Formula	Symmetry	Case	Theory	Remark	Result
HfZrO4	Pc	La on Zr's site next to Si on Hf's site, an ordered alloy	HSE06	the host may rearrange around La_Zr–Si_Hf(+2); the host may rearrange around La_Zr(+2)	pair binding energy (Fermi level at the host's own trapped hole's level, positive means attraction) 0.66 eV
α-quartz SiO2	P3221	C on Si's site next to interstitial Li	r2SCAN	C_Si–Li_i can rearrange into a lower defect; the host may rearrange around Li_i(-1)	pair binding energy ((C_Si–Liᵢ)⁻ formed from C_Si⁰ + Liᵢ⁻, positive means attraction) 2.40 eV
baddeleyite-type HfO₂	-	Hᵢ-C_O	r2SCAN	C_O–H_i(+5) may not be converged	pair binding energy ((C_O–Hᵢ)⁵⁺ formed from C_O⁴⁺ + Hᵢ⁺, positive means attraction) -0.52 eV
4H-CSi	P6₃mc	Oᵢ-C_Si	HSE06	C_Si–O_i(+1) can rearrange into a lower defect; C_Si–O_i can rearrange into a lower defect	pair binding energy ((C_Si–Oᵢ)⁺ formed from C_Si⁰ + Oᵢ⁺, positive means attraction) 1.68 eV
m-O₂Zr	-	Nb_Zr-C_O	HSE06	C_O–Nb_Zr(+7) may not be converged; C_O(+6) may not be converged	pair binding energy (Fermi level at the host's own trapped hole's level, positive means attraction) -0.80 eV
α-quartz GeO₂	-	Y_Ge-Si_Ge	HSE06	Si_Ge–Y_Ge can rearrange into a lower defect; the host may rearrange around Si_Ge–Y_Ge(+1); Y_Ge can rearrange into a lower defect; the host may rearrange around Y_Ge(+1)	pair binding energy ((Si_Ge–Y_Ge)⁺ formed from Si_Ge⁰ + Y_Ge⁺, positive means attraction) 0.10 eV
alpha-Al₂O₃	R3̄c	Ge_Al-C_Al	HSE06	-	pair binding energy (p-type limit, E_F = E_v, positive means attraction) -0.39 eV; pair binding energy (E_F = E_v + E_g/2, positive means attraction) 0.47 eV; pair binding energy (neutral pair from neutral constituents, positive means attraction) 2.00 eV
AlN	-	Hᵢ-Mg_Al	HSE06	-	pair binding energy (p-type limit, E_F = E_v, positive means attraction) 0.59 eV; pair binding energy (E_F = E_v + E_g/2, positive means attraction) 1.15 eV; pair binding energy (n-type limit, E_F = E_c, positive means attraction) -0.41 eV; pair binding energy (neutral pair from neutral constituents, positive means attraction) 4.54 eV
GaInO₄Zn	P2/m	Vac_O-Vac_Ga, modeled as an ordered alloy	r2SCAN	v_Ga can rearrange into a lower defect	pair binding energy ((Vac_Ga–Vac_O)⁻ formed from Vac_Ga³⁻ + Vac_O²⁺, positive means attraction) 3.19 eV
GaN	-	In_Ga-In_Ga	HSE06	-	pair binding energy (p-type limit, E_F = E_v, positive means attraction) -0.06 eV; pair binding energy (E_F = E_v + E_g/2, positive means attraction) -0.06 eV; pair binding energy (n-type limit, E_F = E_c, positive means attraction) -0.06 eV; pair binding energy (neutral pair from neutral constituents, positive means attraction) -0.06 eV
AsGa	-	Liᵢ-Ga_As	HSE06	-	pair binding energy (p-type limit, E_F = E_v, positive means attraction) 0.07 eV; pair binding energy (E_F = E_v + E_g/2, positive means attraction) 0.84 eV; pair binding energy (n-type limit, E_F = E_c, positive means attraction) 0.88 eV; pair binding energy (neutral pair from neutral constituents, positive means attraction) 1.47 eV
bixbyite In₂O₃	-	Sn_In-C_O	HSE06	C_O–Sn_In(+7) has rearranged away from the named sites; C_O–Sn_In(+7) may not be converged; C_O(+6) may not be converged	pair binding energy ((C_O–Sn_In)⁷⁺ formed from C_O⁶⁺ + Sn_In⁺, positive means attraction) -2.36 eV
monoclinic Ga₂O₃	-	In_Ga-In_Ga	r2SCAN	-	pair binding energy ((In_Ga–In_Ga)⁰ formed from In_Ga⁰ + In_Ga⁰, positive means attraction) 0.01 eV
α-CaF₂	-	Hᵢ-Fᵢ	HSE06	the host may rearrange around F_i(+1)	pair binding energy (Fermi level at the host's own trapped hole's level, positive means attraction) -0.17 eV
beta-Si3N4	P63/m	B on Si's site next to P on Si's site	r2SCAN	some electrons of B_Si–P_Si(-4) may be the host's own; B_Si–P_Si(-4) may not be converged; some electrons of P_Si(-3) may be the host's own	pair binding energy ((B_Si–P_Si)⁴⁻ formed from B_Si⁻ + P_Si³⁻, positive means attraction) -1.39 eV
CdTe	-	P_Te-P_Te	HSE06	the host may rearrange around P_Te(+1)	pair binding energy (p-type limit, E_F = E_v, positive means attraction) 0.97 eV
zincblende Si₀.₅Ge₀.₅	-	Oᵢ-As_Si, modeled as an ordered alloy	HSE06	As_Si–O_i(+1) can rearrange into a lower defect	pair binding energy (p-type limit, E_F = E_v, positive means attraction) 0.09 eV; pair binding energy (E_F = E_v + E_g/2, positive means attraction) 0.09 eV; pair binding energy (n-type limit, E_F = E_c, positive means attraction) 0.09 eV; pair binding energy (neutral pair from neutral constituents, positive means attraction) 0.09 eV
SeZn	-	Vac_Zn-Vac_Zn	HSE06	v_Zn–v_Zn can rearrange into a lower defect	pair binding energy ((Vac_Zn–Vac_Zn)²⁻ formed from Vac_Zn⁻ + Vac_Zn⁻, positive means attraction) 0.70 eV; pair binding energy ((Vac_Zn–Vac_Zn)³⁻ formed from Vac_Zn²⁻ + Vac_Zn⁻, positive means attraction) -0.17 eV; pair binding energy ((Vac_Zn–Vac_Zn)⁴⁻ formed from Vac_Zn²⁻ + Vac_Zn²⁻, positive means attraction) -1.75 eV
c-BN	-	Hᵢ-Mg_B	HSE06	-	pair binding energy (p-type limit, E_F = E_v, positive means attraction) 1.14 eV; pair binding energy (E_F = E_v + E_g/2, positive means attraction) 1.82 eV; pair binding energy (n-type limit, E_F = E_c, positive means attraction) 0.12 eV; pair binding energy (neutral pair from neutral constituents, positive means attraction) 5.12 eV
cubic diamond (C)	-	Hᵢ-Si_C	HSE06	Si_C–H_i(0) is lower with its parts further apart	pair binding energy ((Si_C–Hᵢ)⁰ formed from Si_C⁰ + Hᵢ⁰, positive means attraction) -0.28 eV
HfO₄Si	I4₁/amd	N_O-F_O	HSE06	the host may rearrange around F_O–N_O(-2); the host may rearrange around F_O(-1)	pair binding energy ((F_O–N_O)²⁻ formed from F_O⁻ + N_O⁻, positive means attraction) -0.19 eV
Ge	-	Fᵢ-Sn_Ge	r2SCAN	-	pair binding energy ((Sn_Ge–Fᵢ)⁺ formed from Sn_Ge⁰ + Fᵢ⁺, positive means attraction) 0.02 eV; pair binding energy ((Sn_Ge–Fᵢ)⁻ formed from Sn_Ge⁰ + Fᵢ⁻, positive means attraction) 0.12 eV
hexagonal La₂O₃	P3̄m1	Y_La-N_O	HSE06	the host may rearrange around N_O–Y_La(+3); the host may rearrange around N_O(+3); N_O(+3) may not be converged	pair binding energy ((N_O–Y_La)³⁺ formed from N_O³⁺ + Y_La⁰, positive means attraction) 0.52 eV
rhombohedral AlLaO₃	R3̄c	Vac_Al-N_O	r2SCAN	the host may rearrange around v_Al(-1)	pair binding energy ((N_O–Vac_Al)²⁺ formed from N_O³⁺ + Vac_Al⁻, positive means attraction) 6.01 eV
rutile O₂Sn	-	Sb_Sn-Al_Sn	PBE0	-	pair binding energy ((Al_Sn–Sb_Sn)⁺ formed from Al_Sn⁰ + Sb_Sn⁺, positive means attraction) 0.12 eV; pair binding energy ((Al_Sn–Sb_Sn)⁰ formed from Al_Sn⁻ + Sb_Sn⁺, positive means attraction) 0.43 eV
GaP	-	Vac_Ga-Mg_Ga	r2SCAN	Mg_Ga–v_Ga(-1) can rearrange into a lower defect; Mg_Ga–v_Ga can rearrange into a lower defect; v_Ga can rearrange into a lower defect	pair binding energy ((Mg_Ga–Vac_Ga)⁻ formed from Mg_Ga⁻ + Vac_Ga⁰, positive means attraction) 0.23 eV
2H-MoS₂	-	Se_S-F_S	HSE06	F_S–Se_S(0) has its parts in two layers	pair binding energy ((F_S–Se_S)⁰ formed from F_S⁰ + Se_S⁰, positive means attraction) 0.01 eV
Si	-	Naᵢ-Sn_Si	HSE06	-	pair binding energy (p-type limit, E_F = E_v, positive means attraction) 0.11 eV; pair binding energy (E_F = E_v + E_g/2, positive means attraction) 0.11 eV; pair binding energy (n-type limit, E_F = E_c, positive means attraction) 0.11 eV; pair binding energy (neutral pair from neutral constituents, positive means attraction) 0.11 eV